DFT results

According to r2SCAN, LiNaB4O7 in Fdd2, No. 43 has a refractive index na (E ∥ a) of 1.599, a nb of 1.600 and an index of refraction for c-polarized light of 1.544. At the r²SCAN and r²SCAN+rVV10 level, ordered CuGaTe1.5S0.5 in C2, No. 5 shows a refractive index with the optical electric field at polar angle 20° from the z-axis and azimuthal angle 0° from the x-axis of 3.244, a nb of 3.251 and a refractive index with the optical electric field at polar angle 70° from the z-axis and azimuthal angle 180° from the x-axis of 3.308.